Computed values

crystal & space group & method & result \\
\hline
Bi$_{3}$Ca$_{2}$ & C2/m & rev-vdW-DF2 & N(E) within ~0.4 eV of E$_{F}$ 0.412 states/eV per atom \\
TaNb2IrNi2 & I4/mmm & DFT-PBEsol & N(E) within ~0.4 eV of E$_{F}$ 0.921 states/eV per atom; G$_{H}$ 76.68 GPa; modulus of elasticity (Hill average) 207.2 GPa; max. Γ phonon freq. (computed cell) 246.2 cm⁻¹; ΔH$_{mix}$ relative to Nb$_{3}$IrNi$_{2}$ (P4/mmm) and Ta$_{3}$IrNi$_{2}$ (P4/mmm) -1.488 meV atom⁻¹; Voigt-Reuss-Hill Poisson ratio ν$_{VRH}$ 0.351 \\
iron dinitride (FeN$_{2}$) & Pnnm & DFT (LDA) & N(E) within ~0.4 eV of E$_{F}$ 0.881 states/eV per atom; DOS spin polarization near E$_{F}$ -8.16 %; highest spin magnetic moment among all atomic sites 0.069 μ_B \\
CuAgHgSnSe2Te2 & C2 & DFT (LDA) & N(E) within ~0.4 eV of E$_{F}$ 0.192 states/eV per atom \\